Compound & Space group & Case & Method & Remark & Calculated band-gap energy [eV] \\
\hline
PdTeSe & P2_1/m, no. 11 & (010) facet, slab thickness = 11.7 Å & HSE12s & - & 0.0 \\
SrS3 & - & (100) film, about 13 Å thick, with O for the outermost S & BEEF-vdW & doubtful: the cells may differ in a second way, such as a distortion that only some of them made, so their differences needn't come from the stated change & 1.5 \\
InAu2Sb & R-3m, no. 166 & (11-20) facet, slab thickness = 10.4 Å & HSE12s & - & 0.0 \\
CsKPt2O4 & Amm2, no. 38 & (010) facet, slab thickness = 5.1 Å & HSE & - & 0.0 \\
Ba2SrB2O6 & C2/m, no. 12 & (100) facet, slab thickness = 8.5 Å & WC & - & 2.9 \\
Cd8Te3Se4S & P3m1 & - & PBEsol+D3 & - & 0.4 \\
WNiGe & Pnma, no. 62 & - & HSE & - & 0.0 \\
CaSnZnCdO4 & Pm, no. 6 & - & GGA-PBEsol & - & 0.7 \\
NaTlO2 & I41/amd & (101) surface, 4.3 Å film & OFR2 & - & 1.5 \\
Al3BN2P2 & P3m1 & - & HSE12s & - & 0.0 \\
BaPt2Ga2 & P4/nmm, no. 129 & (100) facet, slab thickness = 4.4 Å & HSE & - & 0.0 \\
ZnAl3 & P4/mmm, no. 123 & (110) facet, slab thickness = 10.0 Å & GGA-PBEsol & - & 0.0 \\